According to HSE06, Pb4Sn3S6Se (Cm) ([010] axis strained by +2%, remaining dimensions unchanged) has an energy relative to the unstrained structure of 2.540 meV/atom and a uniaxial tensile stress (negative in compression) of 1.640 GPa.